DFT results

* InGeF5 [C2/m, no. 12]: r2SCAN+rVV10 pressure derivative of the band gap 7.8 meV/GPa, calculated change in band gap per unit volumetric strain -0.19 eV, calculated change in the smallest direct energy gap per unit volumetric strain 0.45 eV, modulus of hydrostatic compression 24.5 GPa
* CsCrI3 [Pbcn]: r2SCAN+U+rVV10 pressure derivative of the band gap -142 meV/GPa, calculated change in band gap per unit volumetric strain 2.10 eV, calculated change in the smallest direct energy gap per unit volumetric strain 1.61 eV, d ln M/d ln V 0.11, modulus of hydrostatic compression 14.9 GPa